| formula | space group | case | functional | ΔH$_{f}$ [eV/atom] |
|---|---|---|---|---|
| As$_{4}$K$_{2}$Mg$_{3}$Si | #21 | - | r2SCAN+rVV10 | -0.7 |
| Li2TiS2 | P-3m1 | - | DFT (r2SCAN) | -1.4 |
| N$_{3}$Nb$_{2}$ | #115 | - | DFT (r2SCAN) | -1.1 |
| LiMg2Zr | P4/mmm | - | DFT (r2SCAN) | 0.0 |
| Ba$_{2}$GaIr | #38 | - | DFT (r2SCAN) | -0.4 |
| Nd$_{2}$O$_{2}$Se$_{3}$Ti | #20 | - | r2SCANh | -2.7 |
| O$_{3}$PaRb | #221 | NM calculation | r2SCAN+rVV10 | -3.4 |
| Cl$_{4}$IInSn$_{2}$ | #140 | - | DFT (r2SCAN) | -0.9 |
| AlCaCu | #187 | - | DFT (PBEsol) | -0.2 |
| YScTeSe | R3m | - | DFT (r2SCAN) | -1.7 |
| BrCdI | #59 | - | r2SCAN+D4 | -0.8 |
| AsSSn$_{2}$ | #166 | - | DFT (r2SCAN) | -0.2 |
| Be$_{2}$O$_{3}$Rb$_{2}$ | #71 | - | r2SCAN+rVV10 | -2.3 |
| PbPtSe | #146 | - | DFT (r2SCAN) | -0.5 |
| AgVO$_{3}$ (silver metavanadate) | #26 | - | DFT (r2SCAN) | -1.8 |
| AcBi$_{2}$LiTe | #129 | - | DFT-LDA | -0.9 |
| Sc$_{2}$Cl$_{3}$ (scandium sesquichloride) | #12 | - | r2SCAN+rVV10 | -2.1 |
| S$_{2}$Sb$_{2}$Te | #14 | - | r2SCAN+rVV10 | -0.2 |
| AsLaNi | #194 | - | DFT (r2SCAN) | -1.2 |
| B$_{2}$K$_{2}$O$_{6}$Te | #166 | - | DFT (r2SCAN) | -2.0 |
| CeHN | #129 | - | r2SCAN+rVV10 | -1.2 |
| Hg$_{2}$PO$_{3}$F (mercury(I) monofluorophosphate) | #1 | - | vdW-DF3-opt2 | -1.6 |
| Br$_{6}$HfInNa | #146 | - | r2SCAN+rVV10 | -1.4 |
| NiPSr | #187 | - | DFT (r2SCAN) | -1.0 |